r2SCAN+rVV10 gives adsorbed SiCl2 on the hydroxylated (-111) surface of monoclinic HfO2, with 2.3 terminal and 2.3 bridging OH groups per nm² (molecular adsorption, coverage 0.76 nm⁻²) (remark: at best metastable, as a reacted form is lower in r2SCAN+rVV10) a surface deformation energy of 0.94 eV, a deformation energy of the adsorbate of 0.54 eV, an interaction energy of the deformed adsorbate and surface of -3.21 eV, a nonlocal dispersion contribution to the adsorption energy of -0.30 eV, a change in zero-point energy upon adsorption of 0.04 eV and a harmonic wavenumber of the highest-frequency adsorbate mode of 591 cm^-1.